Formula, Symmetry, System, Theory, Remark, Result
RhScZn4, F-43m, "point defect W_Sc, 1/4 substitution", DFT-HSE06, "doubtful: the moment doesn't fit the electron count, so bands are partly filled on this k-mesh", theoretical highest occupied to lowest unoccupied eigenvalue gap 0.000 eV; total magnetization of the cell 3.5 μ_B; maximum local spin moment 2.057 μ_B
H6IrLa, R-3m, "point defect Ce_La, 1/4 substitution", DFT-HSE06, -, theoretical highest occupied to lowest unoccupied eigenvalue gap 3.297 eV
HfS3, P21/m, "Pd substituting for Hf, 1 in 8", HSE06+D3(BJ), -, theoretical highest occupied to lowest unoccupied eigenvalue gap 0.976 eV
CaP2O4H4, C2/c, "Cl substituting for O (2-fold site), 1 in 16", DD-RSH-CAM, -, theoretical highest occupied to lowest unoccupied eigenvalue gap 5.009 eV; total magnetization of the cell 1 μ_B; maximum local spin moment 0.307 μ_B
Al4B3GaP8, Cm, "neutral point defect Ga_i, 32-atom supercell", MS-B86bl, -, theoretical highest occupied to lowest unoccupied eigenvalue gap 0.000 eV
alpha-potassium octahydrotriborate, -, "point defect C_B (4-fold site), 1/12 substitution", DFT-r2SCAN, -, theoretical highest occupied to lowest unoccupied eigenvalue gap 2.252 eV
As5GaIn4, Cm, "neutral point defect Ga_In (site 1 of 4), 30-atom supercell", DFT-PBEsol, -, theoretical highest occupied to lowest unoccupied eigenvalue gap 0.000 eV
chalcopyrite silver gallium sulfide, -, "point defect Nb_Ga, 1/8 substitution", DFT-HSE06, -, theoretical highest occupied to lowest unoccupied eigenvalue gap 0.923 eV; total magnetization of the cell 2 μ_B; maximum local spin moment 1.254 μ_B
double perovskite strontium aluminum tantalate, -, "point defect In_Sr, 25% In doping", r2SCAN+rVV10, -, theoretical highest occupied to lowest unoccupied eigenvalue gap 0.000 eV
As2In3P, P63mc, "neutral point defect V_P, 36-atom supercell", DFT-PBEsol, -, theoretical highest occupied to lowest unoccupied eigenvalue gap 0.000 eV
Ga3InS2Se2, P-3m1, "point defect Ge_Ga (next to 1 Ga and 3 Se), 1/18 substitution", MS-PBEl, -, theoretical highest occupied to lowest unoccupied eigenvalue gap 0.000 eV
As2In7N2P3, Cm, "point defect Sn_As (site 1 of 2), 25% Sn doping", SOGGA, -, theoretical highest occupied to lowest unoccupied eigenvalue gap 0.000 eV
AgIn2PSe2, I-4m2, "point defect Bi_Se, 1/10 substitution", AM05, -, theoretical highest occupied to lowest unoccupied eigenvalue gap 0.000 eV
Bi3STe2, P-3m1, -, DFT-r2SCAN, -, theoretical highest occupied to lowest unoccupied eigenvalue gap 0.000 eV
Al5Ga2InP8, Pm, "neutral point defect V_P (site 6 of 8), 32-atom supercell", DFT-HSE06, -, theoretical highest occupied to lowest unoccupied eigenvalue gap 0.000 eV
Sb2Se2Te, R3m, "point defect Re_Sb (next to 6 Se), 25% Re doping", DFT-HSE06, -, theoretical highest occupied to lowest unoccupied eigenvalue gap 0.000 eV